Computed values

With r2SCAN meta-GGA, we obtain for BaMgZnS3 (Cmcm) a r2SCAN gap without the coupling of 2.61 eV.

Calculations on F12Hg3Na4Sr (Im-3) with r2SCAN meta-GGA yield a r2SCAN gap without the coupling of 2.66 eV.

With r2SCAN meta-GGA, we obtain for Ba3F16Mg4Sr (Cm) a r2SCAN gap without the coupling of 7.80 eV.

Calculations on NiHfSnS3 (Cmcm) with r2SCAN meta-GGA yield a r2SCAN gap without the coupling of 0.17 eV.

Calculations on SrCaAuSb (F-43m) with r2SCAN meta-GGA yield a r2SCAN gap without the coupling of 0.69 eV.

Calculations on CdO10Pb6Te (C2221) with r2SCAN meta-GGA yield a r2SCAN gap without the coupling of 2.58 eV.

Calculations on lanthanum oxyhydride (P4/nmm) with r2SCAN meta-GGA yield a r2SCAN gap without the coupling of 2.77 eV.

With r2SCAN meta-GGA, we obtain for Rb2LiAlSb2 (Ibam) a r2SCAN gap without the coupling of 1.55 eV.

Calculations on AuLiP2 (Cc) with r2SCAN meta-GGA yield a r2SCAN gap without the coupling of 0.40 eV.

Calculations on C16H18 (C2/c) with r2SCAN meta-GGA yield a r2SCAN gap without the coupling of 4.07 eV.

With r2SCAN meta-GGA, we obtain for cesium silver antimony chloride double perovskite a r2SCAN gap without the coupling of 1.58 eV.

With r2SCAN meta-GGA, we obtain for B6Ge2O16Sr3 (P-1) a r2SCAN gap without the coupling of 5.37 eV.

With r2SCAN meta-GGA, we obtain for CsFH (I4/mmm) a r2SCAN gap without the coupling of 6.19 eV.

With r2SCAN meta-GGA, we obtain for GeH2K3NO3 (P-1) a r2SCAN gap without the coupling of 3.97 eV.

Calculations on AsAt3Zn3 (Pm) with r2SCAN meta-GGA yield a r2SCAN gap without the coupling of 1.47 eV.

With r2SCAN meta-GGA, we obtain for ClHSSr (C2/m) a r2SCAN gap without the coupling of 4.42 eV.

With r2SCAN meta-GGA, we obtain for GaSF (Pmn21) a r2SCAN gap without the coupling of 4.00 eV.

Calculations on GeO6RaTe (P-6c2) with r2SCAN meta-GGA yield a r2SCAN gap without the coupling of 3.63 eV.

Calculations on C10H7ClN2O2 (P21) with r2SCAN meta-GGA yield a r2SCAN gap without the coupling of 1.26 eV.

Calculations on CuS2SeSnY (Cmcm) with r2SCAN meta-GGA yield a r2SCAN gap without the coupling of 1.24 eV.

With r2SCAN meta-GGA, we obtain for C7H6Cu2I2N2 (P21/c) a r2SCAN gap without the coupling of 2.60 eV.

With r2SCAN meta-GGA, we obtain for Li10Zn4O9 (P42/nmc) a r2SCAN gap without the coupling of 2.96 eV.

Calculations on K5NaH6 (C2/m) with r2SCAN meta-GGA yield a r2SCAN gap without the coupling of 3.71 eV.

Calculations on CsGeI3 (R3m) with r2SCAN meta-GGA yield a r2SCAN gap without the coupling of 0.84 eV. In the lab, it shows a band gap of 1.63 eV.

With r2SCAN meta-GGA, we obtain for MgNa2O2 (P21/c) a r2SCAN gap without the coupling of 3.02 eV.

Calculations on BaLu2S4 (Pnma) with r2SCAN meta-GGA yield a r2SCAN gap without the coupling of 2.03 eV.

Calculations on Cl10ORb4Ru2 (I4/mmm) with r2SCAN meta-GGA yield a r2SCAN gap without the coupling of 0.79 eV.

With r2SCAN meta-GGA, we obtain for Br6CdGe2 (C2/m) a r2SCAN gap without the coupling of 2.75 eV.

With r2SCAN meta-GGA, we obtain for B4GaNa3O9 (P21/m) a r2SCAN gap without the coupling of 5.17 eV.

Calculations on As3Br4PSr8 (R-3m) with r2SCAN meta-GGA yield a r2SCAN gap without the coupling of 1.70 eV.

Calculations on Na3VO2(HIO6)·5H2O (P-1) with r2SCAN meta-GGA yield a r2SCAN gap without the coupling of 3.31 eV.

With r2SCAN meta-GGA, we obtain for AsRb3Se4 (Pnma) a r2SCAN gap without the coupling of 1.68 eV.